With r2SCAN, we obtain for an O atom (bonded to 2 In and 1 Ga; 3.62 Å from the defect) at an O vacancy holding one H (charge -1; as H on metal; the missing O was bonded to 2 In and 2 Ga; nearest metals Ga at 1.8 Å, Ga at 2.3 Å, In at 2.5 Å, Zn at 3.4 Å and In at 3.5 Å) in a-InGaZnO<sub>4</sub> (cooling rate 270 K/ps) (remark: not checked against measurements; a learned potential made the glass; the structure isn't a minimum in HSE06; it may ionize in a larger cell; metals trap two of the electrons, and in HSE06 such forms are almost never as stable as charge +1; includes a lasting rearrangement of the glass; without the cell's charged background, about 0.2 eV higher per unit of positive charge; with the core hole its sign may differ) an initial-state ΔBE(O 1s) vs. the O mean in the defect-free film of -0.12 eV and an O 1s binding energy shift without final-state effects, relative to the same atom in the absence of the defect of -0.01 eV.